Calculated properties

With r²SCAN ΔSCF on r²SCAN+rVV10 geometries, we obtain for a C atom (bonded to 3 H and C; 4.0 Å above the adsorbate-free surface's top heavy atom) of intact adsorbed iPrOH on clean NiAl(110) (adsorbate coverage of 1.08 per nm²) (remark: its lab check passed, but had no case like this; the hole is probably overscreened in this small cell; a charge-transfer final state, so the main line may lie higher) a C 1s core-level binding energy (CLBE, Fermi-level reference, aligned to one measured peak) of 286.02 eV.

Calculations on GaN (wurtzite), Be content 8.33% and Ge content 8.33% of cation sites (zero stress, one Ga$_{40}$Be$_4$Ge$_4$N$_{48}$ special quasirandom structure (SQS)) with r²SCAN+rVV10 yield a mean in-plane Born effective charge of Ga (plane normal to c) of 2.63 e, a mean Z*$_{zz}$ of Ga (z ∥ c) of 2.77 e, a mean in-plane Born effective charge of Be (plane normal to c) of 1.85 e, a mean Z*$_{zz}$ of Be (z ∥ c) of 1.96 e, a mean in-plane Born effective charge of Ge (plane normal to c) of 3.12 e and a mean Z*$_{zz}$ of Ge (z ∥ c) of 3.13 e.

With HSE06-D3(BJ) on r²SCAN+rVV10 geometries, we obtain for a parallel heterobilayer of PtSe$_2$ on HfS$_2$ with AbC BcA stacking (anion positions in capital letters, lowest plane first, strained to remove the lattice mismatch) (remark: not checked against measurements; sensitive to the layer spacing, which this method didn't relax) a stacking energy relative to AbC AbC of 24.63 meV per unit cell.

Calculations on interfacial Mg in the Cu(111)/N-TaN(0001) coincidence interface (N-terminated TaN, WC structure type) (substitutional on Cu (0.8 Å from the interface plane, one solute per 0.66 nm²), 4:3 commensurate cells, misorientation 30°, TaN strains -0.6% and -0.6%) with DFT-r2SCAN (remark: not checked against measurements; an idealized interface, with no sites tried inside the TaN) yield a solute segregation energy, referenced to a substitutional site in bulk Cu (negative values favour segregation) of -1.16 eV.

Calculations on a pair of neutral Ge and Zr atoms in vacuum (in the lowest electronic state located) with scalar-relativistic r²SCAN yield a HOMO level at 1.3 Å separation of -3.76 eV, a HOMO level at 1.4 Å separation of -3.76 eV, a HOMO level at 1.5 Å separation of -3.62 eV, a HOMO level at 1.6 Å separation of -3.35 eV, a HOMO level at 1.8 Å separation of -4.15 eV and a HOMO level at 2 Å separation of -4.23 eV.

With transition-state theory on optB88-vdW//r²SCAN+rVV10 (no better than guessing on published processes), we obtain for the initial uptake of Mo(CO)6 after the inhibitor acetylacetone (enol) (100 Pa; a layer with a one-molecule gap in each cell wherever it stays) on adsorbate-free Mo(110) against non-crystalline Si$_3$N$_4$ with 4.3 NH$_2$ and 4.3 NH per square nanometre (gas-phase precursor at a pressure of 10 Pa) (remark: r2SCAN+rVV10 missed its lab check on sticking probabilities; first steps on ideal surfaces, not a film's selectivity; one patch of a glass that a learned potential made; the slab has a lower form; this approach missed its lab check on selectivity; uptake on Mo(110) is rough) a log10 of the ratio of the uptake rate on Mo(110) to that on Si$_3$N$_4$ at 150 °C of 9.2, a log10 of the ratio of the uptake rate on Mo(110) to that on Si$_3$N$_4$ at 250 °C of 7.6 and a log10 of the ratio of the uptake rate on Mo(110) to that on Si$_3$N$_4$ at 350 °C of 6.0.

With PBEsol on r²SCAN+rVV10 geometries, we obtain for a slab model of the orthorhombic Pca21 HfO$_2$ (011) surface (free-standing, 8 cation layers) (bulk P along [001], H$_2$O surface density of 1 per 37 Å² on each of the two faces) (remark: not checked against measurements; sensitive to the arrangement of H) a vacuum level offset ΔE$_{vac}$ (positive polar face minus negative polar face) of -2.18 eV.

With rev-vdW-DF2//r²SCAN+rVV10, we obtain for H2 adsorbed on a free monolayer of MoS2, with one top S in 16 missing (coverage 0.72 per nm², intact) (remark: not checked against measurements; at best metastable, as a reacted form is lower in r2SCAN+rVV10) an energy of adsorption, negative when adsorption is favorable of -0.05 eV.

Calculations on the [011]-oriented step edge on the (100) face of cubic TiN (titanium mononitride) (space group Fm$\bar{3}$m) (unreconstructed monolayer-high step on vicinal (7 $\bar{1}$ 1) with 10.4 Å wide terraces, second most favorable edge termination in PBEsol at the midpoint of the chemical potential range, 3-fold Ti as its least coordinated atom, N-deficient by 0.5 atoms per step repeat compared with bulk plus terraces) with r²SCAN+rVV10 on rescaled PBEsol geometries (remark: this method missed its lab check; a single point with large forces left, so relaxing it would change the energy; run without spin, though a magnetic state lies lower) yield a step energy per repeat unit at the midpoint of the pure-element chemical potential limits of 1470 meV, a step line energy at the midpoint of the chemical potential range bounded by the pure elements of 490.8 meV/Å, a step formation energy per period in the Ti-rich limit (μ_Ti of pure Ti) of 447 meV and a step formation energy per period in the N-rich limit (μ_N of pure N) of 2492 meV.

Calculations on wurtzite GaN doped with 41.7% Sc on the cation sites (cell and ions relaxed to zero stress, one Ga$_{28}$Sc$_{20}$N$_{48}$ SQS cell, single ferroelectric domain) with DFT-PBEsol (remark: not checked against measurements) yield an elastic stiffness coefficient c11 (Voigt notation) of 262 GPa, an elastic stiffness coefficient c12 (Voigt notation) of 138 GPa, an elastic stiffness coefficient c13 (Voigt notation) of 124 GPa, an elastic stiffness coefficient c33 (Voigt notation) of 191 GPa and an elastic stiffness coefficient c44 (Voigt notation) of 71 GPa.

Calculations on the gas-phase dissociation Mo(PhEt)(CO)⁻ → Mo(PhEt)⁻ + CO (PhEt: ethylbenzene) with ωB97M-V//ωB97X-D3(BJ) (remark: not checked against measurements) yield a dissociation energy D_0 of 2.08 eV.

With DFT-r2SCAN, we obtain for the fcc Cu Σ27(115)[1$\bar{1}$0] symmetric tilt grain boundary with a solute Ag atom (replacing Cu at the most compressed boundary site, coverage of one solute atom per 1.00 nm²) (remark: this method missed its lab check) a solute segregation energy, referenced to a substitutional site in bulk Cu (negative values favour segregation) of 0.22 eV.

With ωB97M-V/SMD//B3LYP-D4 with 12 explicit outer waters, we obtain for the [Au(S$_2$O$_3$)(H$_2$O)]⁻ anion in water (linear, singlet, ligand bound by 1 S; ligand, in any protonation state: thiosulfate) a total intrinsic atomic orbital (IAO) charge on the outer waters of -0.19 e.

Calculations on gas-phase CH$_3$CH$_2$I activation by Ru(CO)$_4$ through oxidative addition to yield Ru(C$_2$H$_5$)I(CO)$_4$ with ωB97M-V//ωB97X-D3(BJ) (remark: this method missed its lab check on activation energies; backside and radical paths weren't searched) yield a 298 K activation enthalpy for the singlet channel measured from the separated-reactant asymptote of 59.5 kJ/mol.

With DFT-r2SCAN, we obtain for an O atom (bonded to 2 In and 2 Ga at 1.92 to 2.28 Å) in amorphous InGaO_x (In/Ga = 1/1) (pristine, quenched model 1) (remark: such values missed their lab check; a learned potential made the glass) a C_Q(¹⁷O) of -2.63 MHz and a η$_Q$ of 0.81.

Calculations on C substitution for Si at the Σ11 (113)[1$\bar{1}$0] symmetric tilt GB in fluorite CoSi$_2$ (Γ = 1/0.94 atoms/nm²) with RPBE (remark: not checked against measurements; the fracture surfaces are metastable) yield a Rice-Wang change in work of separation per solute atom, solute left in its as-cleaved position (negative if embrittling) of 0.50 eV.

With ωB97M-V/SMD//B3LYP-D4 with no outer waters, we obtain for the aqueous equilibrium [TiCl2(H2O)4]²⁺ + Cl⁻ ⇌ [TiCl3(H2O)3]⁺ + H2O (remark: this method missed its lab check; the method's mean absolute error on like measurements is 8.1 log units) a log K for binding at 25 °C of 15.4 and a standard molar Gibbs energy of reaction at 25 °C of -87.7 kJ/mol.

With r²SCAN+rVV10, we obtain for m-phase ZrO$_2$ (P21/c) with a titanium content of 25% of all cations (zero stress, one Zr$_{24}$Ti$_8$O$_{64}$ special quasirandom structure (SQS)) (remark: not checked against measurements) an energy relative to the polar orthorhombic Pca2_1 phase of -51.1 meV per formula unit.

With ωB97M-V/SMD//B3LYP-D4, we obtain for Si–Si bond cleavage in the silicon cluster model SiH(SiH$_3$)$_2$-SiH$_3$ by aqueous HO$_2$⁻ with the O–O bond left intact (plus 3 explicit H2O, etchant conc. 1 M, proceeding associatively) (remark: this method missed its lab check) a contribution of the gas-phase electronic energy to Δ‡G at T = 25 °C of -62.7 kJ/mol, an implicit solvation term in ΔG‡ (25 °C) of 89.9 kJ/mol, a ZPE part of the Gibbs barrier (25 °C) of 2.9 kJ/mol, a thermal enthalpy component of the free energy barrier at 25 °C of 0.5 kJ/mol and an entropy term (-TΔS) of the free energy barrier at 25 °C of 53.1 kJ/mol.

With scalar-relativistic r²SCAN, we obtain for a pair of neutral Cr and Te atoms in vacuum (lowest-energy state found, ratio of the interatomic potential to the unscreened nuclear repulsion) (remark: not checked against measurements) a ratio of the interatomic potential to the unscreened nuclear Coulomb repulsion at 1.3 Å of 0.00346, a ratio of the interatomic potential to the unscreened nuclear Coulomb repulsion at 1.4 Å of 0.00244, a ratio of the interatomic potential to the unscreened nuclear Coulomb repulsion at 1.5 Å of 0.00171, a ratio of the interatomic potential to the unscreened nuclear Coulomb repulsion at 1.6 Å of 0.00114, a ratio of the interatomic potential to the unscreened nuclear Coulomb repulsion at 1.8 Å of 0.000382 and a ratio of the interatomic potential to the unscreened nuclear Coulomb repulsion at 2 Å of -2.53e-05.

With harmonic transition-state theory on r²SCAN+rVV10//rev-vdW-DF2, we obtain for the loss of one H atom from adsorbed CHCHO to the Mo(111) surface, leaving CHCO* and H* (remark: the same calculation in rev-vdW-DF2 missed its lab check on barriers) a log10(k$_f$/s⁻¹) at 200 °C of 9.9, a log10(k$_f$/s⁻¹) at 300 °C of 10.4, a log10(k$_f$/s⁻¹) at 400 °C of 10.7 and a base-10 logarithm of the per-site reverse rate constant in s⁻¹ at 300 °C and unit coverages of 4.0.

With transition-state theory on HSE06-D3(BJ)//r²SCAN+rVV10 with a ωB97M-V cluster correction, we obtain for the etch step (*Ge)2(*GeH)GeF + HF(g) + HF(g) → (*Ge)2GeF2 + *GeH2 + HF(g) (HF breaking the Ge-Ge dimer bond, with a second HF as the proton's relay) on Ge(100)-(2×1), with one H on each dimer atom (1.28 nm² cell) (remark: r2SCAN+rVV10 missed its lab check on barriers; a higher saddle may lie on the way) a log₁₀[k(25 °C)/s⁻¹] for reaction from the adsorbed complex of -16.5, a log₁₀[k(250 °C)/s⁻¹] for reaction from the adsorbed complex of -4.1 and a log₁₀[k(600 °C)/s⁻¹] for reaction from the adsorbed complex of 2.5.

With scalar-relativistic LDA, we obtain for a pair of neutral Zr and La atoms in vacuum (lowest electronic state obtained, classical binary collision, repulsive part of the potential only, energy in the centre-of-mass frame) (remark: not checked against measurements) a diffusion cross-section Q⁽¹⁾ at E = 100 eV of 5.42 Å², a diffusion cross-section Q⁽¹⁾ at E = 300 eV of 3.48 Å², a diffusion cross-section Q⁽¹⁾ at E = 1000 eV of 1.91 Å² and a diffusion cross-section Q⁽¹⁾ at E = 3000 eV of 1.03 Å².

With rev-vdW-DF2, we obtain for RuO4 adsorbed on bare Ir(111) (coverage 0.98 per nm², intact) (remark: at best metastable, as a reacted form is lower in r2SCAN+rVV10) a shortest adsorbate–surface Ru–Ir distance of 2.59 Å.